Computed values

SiGe [P-3m1, #164] (+2.4% biaxial strain in (11-20), no Poisson relaxation) was studied in Tersoff (force field), where its lowest zone-center optical phonon frequency (negative if imaginary) equals 142.4 1/cm.

Cd2SSe [P3m1, #156] was studied in GW (G0W0 from PBEsol), where its computed direct band gap equals 1.472 eV.